DFT results

[DFT (r2SCAN)] anatase TiO2 (I41/amd), F on O's site next to interstitial H, charge +2 (remark: such values missed their lab check, which had only other elements): initial-state E_B(defective) − E_B(pristine) for Ti 2p, averaged over 2 atoms 2.4 Å from the defect center = 0.07 eV, initial-state E_B(defective) − E_B(pristine) for Ti 2p, averaged over 2 atoms 2.9 Å from the defect center = 0.01 eV, initial-state Ti 2p core-level shift ΔE_B with respect to the perfect crystal for the atom at 3.7 Å from the defect centre = 0.19 eV, initial-state Ti 2p core-level shift ΔE_B with respect to the perfect crystal for the atom at 4.0 Å from the defect centre = 0.19 eV, initial-state Ti 2p core-level shift ΔE_B with respect to the perfect crystal for the atom at 5.2 Å from the defect centre = 0.22 eV